DFT results

Q: What does r2SCAN give for the rubidium osmium oxide RbOsO3 in P63/mmc, No. 194?
A: The magnetisation μ_0M computed with the r²SCAN functional is 0.00 T.

Task: estimate the r2SCAN result for Sc3AlC4 in Immm.
Answer: E_f -0.57 eV/atom

Q: What does HSE06 give for the cobalt iron oxide CoFe5O8 in C2/m, No. 12?
A: The cell volume per atom is 10.6 Å³/atom.

Q: What does r2SCAN+U give for the lithium chromium oxide Li4Cr3O8 in C2, No. 5?
A: The E_f is -2.15 eV/atom.

Q: What does HSE06+D3 give for CaBi2SeS3 in R3m?
A: The cell volume per atom is 24.9 Å³/atom.

Task: estimate the r2SCAN result for Li2GeO3 in Cmc21 (remark: the crystal is unstable).
Answer: lower limit of the electrochemical stability window vs. Li 1.73 V

Task: estimate the r2SCAN result for the Eu-Pd-Au compound Eu2Pd5Au in P4/mmm, No. 123.
Answer: crystallographic density Dx 11.74 g cm⁻³, decomposition energy ΔEd (compound minus competing phases) 41 meV per atom, E_coh per atom 4.15 eV/atom and density of states at the Fermi level 1.38 per eV per atom

Task: estimate the r2SCAN+rVV10 result for hafnium dichloride (HfCl2) in R3m, No. 160.
Answer: computed band gap 1.02 eV

Task: estimate the r2SCAN result for the Ba-Mn-Bi compound Ba2MnBi2 in Ibam, No. 72.
Answer: max. atomic moment 4.30 μ_B, saturation magnetic polarisation Js 0.00 T and min(E_non-FM) − EFM -102 meV per magnetic atom

Task: estimate the r2SCAN result for Lu2TaO4(AsO4) in P2/c, No. 13.
Answer: computed band gap 4.51 eV

Q: What does r2SCAN+rVV10 give for Ba3In2S5Cl2 in Amm2, No. 38?
A: The crystallographic density Dx is 4.26 g cm⁻³ and the E_coh per atom is 4.42 eV/atom.

Task: estimate the r2SCAN result for RaAg2Cu2(CN)6 in Immm, No. 71.
Answer: E_f 0.12 eV/atom

Q: What does PBE give for Mg3TeO6 in R-3?
A: The computed band gap is 2.92 eV.

Task: estimate the HSE06 result for copper oxysulfate (Cu2O(SO4)) in P-1, No. 2.
Answer: Heyd–Scuseria–Ernzerhof (HSE06) energy gap Eg 3.51 eV

Q: What does r2SCAN+U give for rock-salt manganese monoxide in Fm-3m, No. 225?
A: The computed min. direct gap is 2.70 eV.

Task: estimate the HSE06 result for the Rb-Pt-In-Pb compound RbPtIn3Pb in Pmm2, No. 25.
Answer: total magnetic moment per atom 0.00 μB/atom

Q: What does PBE give for beryllium telluride (BeTe) in F-43m, No. 216?
A: The E_f is -0.36 eV/atom.

Task: estimate the PBE result for D03 trimanganese silicide.
Answer: total magnetic moment per atom 0.25 μB/atom

Task: estimate the PBE result for the scandium tin sulfide Sc5SnS4 in R-3m, No. 166 (no spin).
Answer: cell volume per atom 19.3 Å³/atom

Q: What does r2SCAN give for the lithium magnesium nickel oxide Li2MgNi4O8 in C2/m, No. 12?
A: The E_f is -1.53 eV/atom.

Q: What does G0W0 with the Bethe-Salpeter equation (from r2SCAN) give for NaMg2PCl2 in P-3m1, No. 164 (remark: estimated for the indirect exciton, with the direct one at 4.04 eV)?
A: The computed optical band gap (G0W0-BSE) is 3.82 eV.

Task: estimate the r2SCAN+U result for LiMoP2O7 in P1, No. 1 (remark: the magnetic order is undecided).
Answer: max. atomic moment 1.75 μ_B, saturation magnetic polarisation Js 0.26 T and min(E_non-FM) − EFM -0.1 meV per magnetic atom

Task: estimate the r2SCAN result for tavorite lithium nickel fluorosulfate.
Answer: binding energy averaged over all Li atoms in the crystal 5.07 eV/atom, (V_filled − V_empty)/V_empty for Li insertion 9.9 %, mean deinsertion voltage from the starting composition to the Li-free host 5.07 V, energy above competing phases after complete Li removal 75 meV per atom and energy above the convex hull with all lithium removed 75 meV per atom

Task: estimate the r2SCAN result for the ytterbium copper germanide YbCuGe in P63/mmc, No. 194.
Answer: max. atomic moment 0.37 μ_B, saturation magnetic polarisation Js 0.00 T, Fermi-level spin polarization magnitude 0.0 % and min(E_non-FM) − EFM -3 meV per magnetic atom